hydroxylated (-111) surface of monoclinic HfO<sub>2</sub> with 2.3 terminal and 2.3 bridging OH groups per nm², In atom (in C2H6In; bonded to 2 C, and to 2 O of the surface) of the adsorbed product of the step O-H* + InMe3 → O-InMe2* + CH4, coverage = 0.76/nm2 / r2SCAN ΔSCF on r2SCAN+rVV10 geometries (remark: its lab check passed, but had no case like this; its calibration, in a metal, may not carry over; the product may have lower forms) / E<sub>B</sub>(In 3d5/2) (adsorbate-free surface E<sub>vac</sub> = 0, calibrated to one experimental line): 449.58 eV
the aqueous cleavage of the Ge-O bond of Ge(GeH3)(OH)2-OGeH3 (a cluster model of germanium's native oxide) by water, 3 further explicit waters, in pure water, associative path / ωB97M-V/C-PCM//B3LYP-D4 (remark: this method missed its lab check) / Gibbs energy of activation at 25 °C taken as the largest increase from the reactants or any preceding minimum: 86.5 kJ mol⁻¹ / log10 of the reaction rate per bond in 1/s from the Eyring equation for pure water at 25 °C: -2.4
GaP in F-43m, P-site Si at a perfect (undissociated) screw dislocation, Burgers vector 1/2⟨110⟩, line along ⟨110⟩, core structure: glide set, reconstructed with a double period, one defect per 15.4 Å of line / r²SCAN / d<sub>NN</sub>(Si) at the dislocation core, q = -1: 2.34 Å / Löwdin charge on Si at the dislocation core in charge state -1: 0.06 e / lowest-energy site to core center distance (q = -1): 0.6 Å / Voronoi excess volume, before segregation, of its most favourable core site at charge -1: 1.3 %
amorphous InGaO_x (In/Ga = 2/1), Ga atom (with a share of the trapped electrons; neighbours O at 1.85, 1.85 and 1.88 Å; nearest metal In at 2.64 Å; 2.77 Å from the defect) at interstitial H (charge -1; as a hydroxyl; nearest metals In at 2.5 Å, In at 2.7 Å, In at 2.7 Å, In at 2.7 Å and In at 2.8 Å) / HSE06 ΔSCF on r2SCAN geometries (remark: not checked against measurements; a learned potential made the glass; metals trap two of the electrons, and in HSE06 such forms are almost never as stable as charge +1; includes a lasting rearrangement of the glass; without the cell's charged background, about 0.2 eV higher per unit of positive charge) / Ga 2p chemical shift in binding energy, referenced to the average of all Ga sites in the defect-free film: -0.22 eV
α-cristobalite SiO<sub>2</sub>(101) surface with 4.9 single silanol groups/nm², reaction Si-O-H* + SiCl4 → Si-O-SiCl3* + HCl (next cycle's ligand exchange; following O-H* + SiCl4 → O-SiCl3* + HCl and then O-SiCl3* + H2O → O-SiCl2(OH)* + HCl and then O-SiCl2(OH)* + H2O → O-SiCl(OH)2* + HCl and then O-SiCl(OH)2* + H2O → O-Si(OH)3* + HCl; the grafted Si is bonded to one O of the surface), 1.63 nm² surface cell / transition-state theory on r2SCAN+rVV10 (remark: this method missed its lab check on barriers; a higher saddle may lie on the way) / log10 of the number of barrier crossings per second per free site from the gas at 1 Torr and 100 °C: -3.9 / log10 of the number of barrier crossings per second per free site from the gas at 1 Torr and 200 °C: -2.9 / log10 of the number of barrier crossings per second per free site from the gas at 1 Torr and 300 °C: -2.2 / log10 of the number of barrier crossings per second per free site from the gas at 1 Torr and 400 °C: -1.7 / log10 surface reaction rate constant (s⁻¹, from the adsorbed state, 100 °C): 1.6 / log10 surface reaction rate constant (s⁻¹, from the adsorbed state, 200 °C): 3.7
Au at the Σ7 (321)/[-111] symmetric tilt GB in bcc Mo, 0.93 nm² per solute atom / r²SCAN (remark: this method missed its lab check) / impurity segregation energy from substitutional solution in bulk molybdenum, energetically most favourable site (negative if bound): -1.05 eV
SiHI<sub>2</sub> on Ru/Si-terminated CsCl-type RuSi(110) precovered with 10.3 Si atoms per square nanometre, 0.97 nm² surface supercell / rev-vdW-DF2 / net Bader charge of the adsorbate: -0.08 e / work function change upon adsorption, ΔΦ: 0.03 eV / highest harmonic vibrational frequency of the adsorbate: 2140 1/cm
Ru in P6<sub>3</sub>/mmc, ordered alloy with Sn substituting for 1 of 16 Ru atoms, P-6m2 Ru<sub>15</sub>Sn simulation cell, zero net charge / GGA-PBEsol / mean a-axis lattice parameter in terms of the host cell: 2.713 Å / average lattice parameter c referred to the host unit cell: 4.298 Å
bond scission in cyclo[CH(SiH<sub>2</sub>)CHCHCHCH]* giving (Cp)* and SiH<sub>2</sub>* on the Si-terminated (210) facet of HfSi (cell edges b < c < a) / rev-vdW-DF2 (remark: not checked against measurements) / ΔE of reaction with adsorbates at infinite separation: -0.73 eV
Si<sub>28</sub>B<sub>6</sub>P<sub>4</sub>O<sub>75</sub> glass (a borophosphosilicate with Si, B and P in the atomic proportions 14:3:2), reaction P-O + CH3OH → P-OCH3 + H-O of one molecule with one P-O bond, at one 1.58 Å bond chosen for a low-energy saddle point, where the P under attack has 4 O neighbours and the leaving O has 1 P and 1 Si, its other bond lying at 137° to this one / r2SCAN+rVV10 (remark: this method missed its lab check on reaction energies; the glass is a bond-switching model) / reaction Gibbs energy at 25 °C and 1 bar partial pressure of each gas: -0.06 eV / reaction Gibbs energy at 400 °C and 1 bar partial pressure of each gas: 0.59 eV / reaction Gibbs energy at 900 °C and 1 bar partial pressure of each gas: 1.40 eV
MgO in Fm-3m, Ti on Mg's site next to a vacancy of O, charge +1, spin 1/2, about C2v symmetry / PBEsol on HSE06 geometries / total spin-up minus spin-down population of the Mg atoms: 0.03 electrons / total spin-up minus spin-down population of the O atoms: 0.11 electrons / total spin-up minus spin-down population of the Ti atoms: 0.86 electrons
amorphous InGaO_x (In/Ga = 3/1), In atom (bonded to 5 O at 2.02 to 2.26 Å), non-defective cell, melt-quench realization 6 / r²SCAN (remark: such values missed their lab check, which had only other elements; a learned potential made the glass) / ¹¹⁵In nuclear quadrupole coupling constant (C_Q): -373 MHz / EFG asymmetry parameter η: 0.74
Ge(100)-2×1 with the dangling bond of every dimer atom saturated by one Br, etch step H(g) → H (on the site's neighbour Ge), with the surface's Ge-Ge parted (the first reaction of H• near the Ge-Ge back bond of (*Ge)2(*GeBr)GeBr), 1.28 nm² supercell / r2SCAN+rVV10 (remark: its k-points omit Γ, so the gap may be too wide) / highest occupied orbital energy of the initial slab on the absolute vacuum scale: -6.04 eV / slab LUMO energy vs. vacuum before the reaction step: -4.78 eV
IrCl(CO)<sub>3</sub>_ad on the IrAl(110) facet terminated by both Al and Ir in the presence of 3.9 preadsorbed aluminum atoms per nm², 1.02 nm² surface supercell / rev-vdW-DF2 (remark: this method missed its lab check on clean surfaces; an adsorbed state may be short-lived; it may split as it lands; the clean surface was searched harder than the layer) / change in adsorbate binding energy from the clean surface (positive = weakened, negative = strengthened): 0.14 eV
a-InGaZnO<sub>4</sub> cooled at a rate of 3 × 10¹² K/s, metal atom (of those within 4 Å) whose 1s level changes most at an O vacancy (charge +2) / LAK ΔSCF on r2SCAN geometries (remark: not checked against measurements; a learned potential made the glass; without the cell's charged background, about 0.2 eV higher per unit of positive charge; some sites include a lasting rearrangement of the glass) / ΔE<sub>B</sub>(In 3d) relative to the In average in the defect-free film (mean of 15 sites where the atom is In): 0.32 eV / lowest In 3d binding energy shift among 15 In sites with respect to the In average in the defect-free film: -0.01 eV / In 3d core-level binding energy shift relative to the In average in the defect-free film (maximum over 15 sites where the atom is In): 0.96 eV / ΔE<sub>B</sub>(In 3d) relative to the In average in the defect-free film (mean of the 5 sites coordinated to 4 O): 0.41 eV / ΔE<sub>B</sub>(In 3d) relative to the In average in the defect-free film (mean of the 7 sites coordinated to 5 O): 0.27 eV / ΔE<sub>B</sub>(In 3d) relative to the In average in the defect-free film (mean of the 3 sites coordinated to 6 O): 0.24 eV
GaN, S–Li complex (S<sub>N</sub>–Li<sub>Ga</sub>), charge +1, spin 1, about Cs symmetry, nucleus: N with 3 Ga at 1.94 to 1.98 Å and 1 Li at 2.12 Å, with the most spin, mean of 2 alike / HSE / nitrogen-14 hyperfine interaction tensor eigenvalue closest to zero: -4.46 MHz / ¹⁴N A-tensor eigenvalue of intermediate magnitude: -4.75 MHz / ¹⁴N hyperfine A-tensor eigenvalue with the largest absolute value: 49.3 MHz / core polarisation term of the ¹⁴N isotropic HFCC: -18.3 MHz
clean hexagonal La<sub>2</sub>O<sub>3</sub>(0001), surface O atom (bonded to 3 La, and to Ru of the adsorbate; 0.1 Å above the adsorbate-free surface's top heavy atom) beside intact adsorbed RuO4, coverage = 0.83/nm2 / r2SCAN+rVV10 / bonded O–La distance: 2.43 Å / substrate–adsorbate bond distance d(O–Ru): 2.13 Å
beta-Ga<sub>2</sub>O<sub>3</sub> in C2/m, vacancy–Hf complex (V<sub>Ga</sub>–Hf<sub>Ga</sub>), 4-fold O-coordinated Ga site (mean distance 1.84 Å) and 4-fold O-coordinated Ga site (mean distance 1.84 Å), total magnetic moment 2 μB for q = 0 and 1 μB for q = -1 / HISS + one-dimensional multiphonon theory with HSE06 coupling (remark: it has rearranged away from the named sites; one charge is never the lowest (negative U); the host also self-traps holes; from an extrapolated curve; other routes probably dominate; such values missed their lab check badly, and real capture can be far faster) / σ<sub>p</sub> (direct multiphonon, 300 K, q = -1): 1.4e-16 cm²
[Fe(C<sub>3</sub>H<sub>4</sub>N<sub>2</sub>)(H<sub>2</sub>O)<sub>5</sub>]²⁺(aq) + C<sub>3</sub>H<sub>4</sub>N<sub>2</sub>(aq) ⇌ [Fe(C<sub>3</sub>H<sub>4</sub>N<sub>2</sub>)<sub>2</sub>(H<sub>2</sub>O)<sub>4</sub>]²⁺(aq) + H<sub>2</sub>O, ligand, in any protonation state: pyrazole / r2SCAN-D4/SMD//B3LYP-D4 with no outer waters (remark: the same calculation in ωB97M-V/SMD missed its lab check; the method's mean absolute error on like measurements is 10.1 log units) / log10 of the association constant at 25 °C: -0.3
CN<sub>4</sub>Si<sub>2</sub> in Aea2, Pt incorporated on the C sublattice / HSE / ZPL (h⁺ capture at q = -1): 3.10 eV / lattice reorganization energy λ (h⁺ capture, initial q = -1): 1.53 eV / average phonon energy for hole capture in charge state -1: 66 meV / classical barrier height E<sub>b</sub> for nonradiative h⁺ capture at q = -1: 0.40 eV / emission maximum assuming radiative hole capture by a center of charge -1: 1.56 eV / emission FWHM at 300 K for hole capture in charge state -1: 0.81 eV
gaseous TePh2⁻, doublet, anion of: diphenyltellurium / ωB97X-D3(BJ) (remark: the ion is at best metastable) / zero-point energy: 4.864 eV
transition state of the gas-phase ligand metathesis of NbBr<sub>5</sub> with SiH<sub>2</sub>Cl<sub>2</sub> yielding NbHBr<sub>4</sub> and SiHBrCl<sub>2</sub>, on the singlet surface / ωB97X-D3(BJ) / absolute value of the imaginary frequency: 83 1/cm / length of the additional Nb-Si bond between the two reactants: 3.28 Å / MBO of the extra Nb–Si bond between the two reactants: 0.20 / total Hirshfeld charge of the reactant 1 fragment: 0.11 e
the gas-phase dissociative electron attachment e⁻ + TiCl4(py) → TiCl3(py)⁻ + Cl, py: pyridine / B2GP-PLYP-D3(BJ)//ωB97X-D3(BJ) (remark: not checked against measurements) / thermodynamic energy threshold E<sub>thr</sub> at 0 K: 1.89 eV
rhombohedral InGaZnO<sub>4</sub> (R3m) with Pb substituting for 25% of the Ga (3.1×10²¹ dopants per cm³), crystalline, Ga and Zn in distinct layers, ordered neutral dopants, lattice constants fixed at pristine r2SCAN values, SOC neglected / LAK on r2SCAN geometries (remark: not checked against measurements; its carriers are neither clearly free nor bound) / mean energy of the minority-spin Pb s level in the conduction band (above the valence band edge): 2.53 eV / bottom of the minority-spin Pb s level in the conduction band (above the valence band edge): 1.82 eV / top of the minority-spin Pb s level in the conduction band (above the valence band edge): 2.81 eV / filling of the minority-spin Pb s level in the conduction band: 5 % / share on Pb of the minority-spin Pb s level in the conduction band: 34 %